{"formula": "W₃CrN₄", "sg": "P3m1", "xc": "PBEsol", "DOS within ~0.2 eV of EF [states/eV per atom]": 0.546, "near-EF spin polarization [%]": 9.52, "maximum local spin moment [μB]": 1.470}
{"formula": "AlBNAs", "sg": "R3m", "xc": "LDA", "ΔEf [eV per atom]": -0.83}
{"formula": "zinc-blende aluminum arsenide", "case": "uniaxial strain ε = +1.5% along [001]", "experiment": "unstrained AlAs (zincblende, F-43m): smallest direct gap 3.14 eV (300 K, transmission)", "xc": "r²SCAN", "calculated smallest valence-to-conduction band gap at the same k-point [eV]": 2.552}
{"formula": "GaAlTe₃", "sg": "Imma", "xc": "PBEsol", "average volume per atom [Å3/atom]": 27.5}
{"formula": "HfMoN₂", "sg": "P3̄m1", "case": "under 7.5 GPa", "xc": "r²SCAN", "calculated E_gap [eV]": 0.00}
{"formula": "Co2Ni2Ru", "sg": "R-3m", "xc": "PBEsol", "remark": "not the ground state", "magnetic moment per atom [μB per atom]": 0.79}
{"formula": "Ti₃CoB₈", "sg": "P6/mmm", "xc": "PBE", "ΔEf [eV per atom]": -0.81}
{"formula": "Hg₂CrO₄", "sg": "C2/c", "xc": "AM05", "average electron effective mass [mₑ]": 0.70}